First-principles data

GFN1-xTB (tight binding) gives monoclinic Ga6AlInAs7Sb (space group Cm) a volume of 24 Å³/atom.
GGA-PBEsol predicts that Ni3PdSi4 (space group I4mm) has a volume of 12 Å³/atom.
r²SCAN+D3(BJ) gives hexagonal LaRhIn (space group P-62m) a volume of 23 Å³/atom.
HSE predicts that orthorhombic In6Ga6As11P (space group Amm2) has a volume of 27 Å³/atom.
PET-MAD-S 1.6 (machine-learned potential) predicts that orthorhombic Zr3Sc3Sn2 (space group Fmmm) has a volume of 22 Å³/atom.
GGA-PBEsol predicts that Zr3AlO (space group Cmcm) has a volume of 17 Å³/atom.
GGA-PBEsol predicts that tetragonal ordered Sn0.75Si0.25O2 (space group P-4m2) has a volume of 25 Å³/atom.
rVV10 gives triclinic ordered IrI0.5Br2.5 (space group P1) a volume of 28 Å³/atom.
r²SCAN gives rhombohedral TiNbC (space group R3m) a volume of 14 Å³/atom.
r²SCAN gives K2GeI4 (space group Fmmm) a volume of 43 Å³/atom.
r²SCAN predicts that orthorhombic MoCuRu3Ni3 (space group Pmm2) has a volume of 13 Å³/atom.
GGA-PBEsol gives V2NiCu (space group P4/mmm) a volume of 12 Å³/atom.
r²SCAN+SOC predicts that IrRuRh3Pt2 (space group Cm) has a volume of 14 Å³/atom.
PET-MAD-S 1.6 (machine-learned potential) gives orthorhombic LuPtSi (space group Fdd2) a volume of 19 Å³/atom.
PET-MAD-S 1.6 (machine-learned potential) predicts that orthorhombic Hf2MoZn2 (space group Cmmm) has a volume of 18 Å³/atom.
GGA-PBEsol gives monoclinic MgCdZn4S6 (space group Cm) a volume of 21 Å³/atom.